Within PBEsol on HSE06 geometries, the point defect Cu_Ti in tetragonal strontium titanium oxide [I4/mcm, tetragonal] (spin-1/2 center with charge -2 and roughly C1 symmetry) (remark: some of the distortion may be the host's own) is found to have a net unpaired spin on all copper atoms combined of 0.62 electrons, a net unpaired spin on all oxygen atoms combined of 0.35 electrons, a net unpaired spin on all strontium atoms combined of -0.01 electrons and a net unpaired spin on all titanium atoms combined of 0.04 electrons.
Within HSE, the Cuᵢ-Zn_Si associate in diamond cubic elemental silicon (charge state 0, total spin 1/2, point group approx. Cs) is found to have a net unpaired spin on all copper atoms combined of 0.06 electrons, a net unpaired spin on all silicon atoms combined of 0.85 electrons and a net unpaired spin on all zinc atoms combined of 0.10 electrons.